Calculated properties

a free-standing (100) film of 8 cation layers cut from brookite (Pbca) TiO2 (indexed on a 9.2 × 5.4 × 5.1 Å cell, bare) was studied in r²SCAN+rVV10 (remark: not checked against measurements; these methods wrongly put other TiO2 phases below rutile), where its relative energy with respect to the bulk rutile phase (P42/mnm) equals 283.0 meV per cation and its energy of the parent bulk crystal relative to bulk rutile (P42/mnm) equals -15.8 meV per cation.